[DFT (r2SCAN)] Zr (P63/mmc), Be migration by the vacancy mechanism, on Zr's site, paired with a vacancy of Zr: magnetic moment of Be (in the lowest state) = 0.01 μB, relaxation volume (in the lowest state) = -24.1 Å³, shortest Be-Zr distance (in the lowest state) = 2.96 Å